Simulation summary

When Mo on Si's site in 3C-SiC in F-43m (neutral, 2 unpaired electrons) is calculated with HSE06 (remark: from a small supercell, whose images affect the defect strongly), the Mo–C distance to the 4 nearest C neighbors is 2.02 angstrom and the Mo–C bond-stretching stiffness for each of the 4 C atoms closest to Mo is 12.2 eV/Å².